compound & case & theory & remark & quadrupole coupling C_Q of ¹¹⁵In [MHz] & field-gradient asymmetry η \\
\hline
low-density a-InGaZnO$_{4}$ model with ρ = 5.24 g·cm⁻³ & In atom (bonded to 6 O; 2.57 Å from the defect) at interstitial H (charge -1; as a hydroxyl; nearest metals In at 2.6 Å, In at 2.6 Å, Ga at 2.7 Å, Ga at 2.8 Å and In at 2.8 Å) & DFT (r2SCAN) & such values missed their lab check, which had only other elements; a learned potential made the glass; metals trap two of the electrons, and in HSE06 such forms are almost never as stable as charge +1; the sign means little, as η is near 1 & -238 & 0.98 \\